DFT results

Task: estimate the RPBE//rev-vdW-DF2 result for CH₃OH on MeCp-covered Rh(211) (MeCp coverage 1.7 nm⁻²) (in-plane cell area 1.78 nm²) (remark: the same calculation in rev-vdW-DF2 missed its lab check on clean surfaces; the layer has a lower arrangement that the search missed; the clean surface's cell may differ in width).
Answer: change in adsorption energy from the clean surface (positive if weaker) 0.09 eV

Q: What does HSE06 on r2SCAN geometries give for a Ga atom (bonded to 6 O; 2.67 Å from the defect) at interstitial H (charge -1; as a hydroxyl; nearest metals In at 2.5 Å, Ga at 2.7 Å, In at 2.8 Å, In at 2.8 Å and Ga at 2.9 Å) in amorphous In-Ga-O with In:Ga = 2:1 (remark: such values missed their lab check; a learned potential made the glass; it may ionize in a larger cell; metals trap two of the electrons, and in HSE06 such forms are almost never as stable as charge +1; includes a lasting rearrangement of the glass)?
A: The quadrupole coupling C_Q of ⁷¹Ga is 21.3 MHz.

Task: estimate the GGA-PBEsol result for Ni₃Al (trinickel aluminide) in Pm3̄m, No. 221 (L1₂ structure, shear on (111) along [1̄1̄2], all other stresses relaxed).
Answer: magnetic moment (per 4-atom cell, at 0% shear strain) 0.72 μB, magnetic moment (per 4-atom cell, at 1.4% shear strain) 0.72 μB, magnetic moment (per 4-atom cell, at 3.5% shear strain) 0.70 μB, magnetic moment (per 4-atom cell, at 7% shear strain) 0.64 μB, magnetic moment (per 4-atom cell, at 10.5% shear strain) 0.54 μB and magnetic moment (per 4-atom cell, at 14% shear strain) 0.42 μB

Q: What does r²SCAN give for As on N's site next to Be on Ga's site in wurtzite GaN in P63mc (charge +1, Cs symmetry, local vibrational mode: the highest of 7) (remark: the structure may be metastable in r2SCAN; the structure changed as it relaxed; may lie within the host's longitudinal optical band)?
A: The harmonic wavenumber is 764 cm-1.

Task: estimate the HSE06 result for a molybdenum-for-titanium substitution (MoTi) in rutile titanium(IV) oxide (charge +1, spin 1/2, about Cs symmetry, nucleus: O with 1 Mo at 1.96 Å and 2 Ti at 1.97 to 2.01 Å, 1.96 Å from the atom with the most spin, mean of 2 alike) (remark: its structure isn't quite that of the measured centre).
Answer: isotropic ¹⁷O hyperfine coupling a 1.75 MHz, axial ¹⁷O hyperfine coupling b (A∥ = a + 2b) -7.29 MHz, quadrupole coupling eQVzz/h of ¹⁷O -1.73 MHz, field-gradient asymmetry η 0.67, net spin on the atom (in its Voronoi cell) 0.042 electrons and net p spin on the atom (in its PAW sphere) 0.016 electrons

Q: What does r2SCAN+rVV10 give for a shorted capacitor of polar (Pca21) HfO2 (001) between Rh(110) electrodes (8 cation planes thick, fcc Rh strained to fit the film, abrupt single-domain model, polarization counted from cubic fluorite, polarized from bottom to top, with one O moved from the film's outermost layer into the electrode at the top interface, one per 79 Å², neutral cell, planes counted from the interface that the polarization points away from) (remark: not checked against measurements)?
A: The mean cation Bader charge in cation plane 1 is 2.58 e, the mean cation Bader charge in cation plane 2 is 2.65 e, the mean cation Bader charge in cation plane 3 is 2.65 e, the mean cation Bader charge in cation plane 4 is 2.66 e, the mean cation Bader charge in cation plane 5 is 2.66 e and the mean cation Bader charge in cation plane 6 is 2.66 e.

Q: What does TASK on r2SCAN geometries give for BP (F-43m) with 6.25% of the B atoms replaced by Si (2.7×10²¹ cm⁻³) (regularly spaced neutral dopants, constrained to the pristine r2SCAN cell, no SO coupling) (remark: not checked against measurements)?
A: The dopant scattering potential for electrons (rms matrix element times cell volume, between states 1.39 Å⁻¹ apart and 0.10 eV from the band edge) is 33 eV Å³.

Q: What does r²SCAN give for W substituting for Si at the (113) twin boundary in C54 TiSi2 (2.79 solute atoms per nm², with a the shortest axis and c the longest)?
A: The shortest W-Si distance is 2.67 Å, the shortest W-Ti distance is 2.70 Å, the Bader charge of the W solute is -0.06 e and the expansion normal to the boundary, relative to the clean one is 0.11 Å.

Q: What does r2SCAN with semicore states give for an O atom (bonded to 2 Ga and 1 Zn at 1.80 to 2.10 Å) in amorphous Ga-Zn-O with Ga:Zn = 5:1 (pristine structure from quench run 7) (remark: such values missed their lab check; a learned potential made the glass)?
A: The quadrupole coupling C_Q of ¹⁷O is 5.19 MHz.

Task: estimate the GGA-PBEsol result for sphalerite-structure AlN:(Li,Ti) with 8.33 at.% Li and 16.7 at.% Ti relative to all cations (zero pressure, one Al₃₆Ti₈Li₄N₄₈ SQS) (remark: not checked against measurements).
Answer: lattice constant a 4.425 Å

Task: estimate the RPBE + harmonic transition-state theory on rescaled rev-vdW-DF2 geometries and vibrations result for outward migration of atomic nitrogen at the silicon-terminated (011) surface of PtSi (axes b < a < c, 1.3 N atoms/nm², from its most stable site 2.37 to 4.73 Å deep to that up to 2.37 Å deep) (remark: not checked against measurements).
Answer: log10 of the rate constant in s⁻¹ (200 °C) 3.8, log10 of the rate constant in s⁻¹ (300 °C) 5.4 and log10 of the rate constant in s⁻¹ (400 °C) 6.6

Task: estimate the r²SCAN result for tin diffusion along the CSL heterointerface of Mo(110) and Ti-terminated TiN(111) (14:13 lattice match, 0.8° rotation, strains of 0.2% and -2.7% in TiN) (remark: this method missed its lab check; an idealized interface).
Answer: energy of the substitutional Sn above the most stable state of Sn there 0.00 eV and energy of the pair of substitutional Sn and a vacancy on Mo sites above the most stable state of Sn there 2.15 eV